{"formula": "TaS5", "sg": "P21/m", "xc": "rev-vdW-DF2", "sliding energy barrier [meV/Å²]": 4.44, "sliding barrier ΔE_slide (larger value if there are two inequivalent gaps) [meV/Å²]": 4.44}